Computed values

Formula, Space group, Case, Theory, Remark, Spin-up minus spin-down electron count in the atom's Voronoi cell [electrons]
diamond cubic Si, Fd-3m, "interstitial C next to interstitial F, charge 0, spin 1/2, about Cs symmetry, nucleus: Si with 1 C at 1.85 Å and 3 Si at 2.34 to 2.46 Å, 1.85 Å from the atom with the most spin", PBEsol on HSE06 geometries, sensitive to the k-mesh, 0.019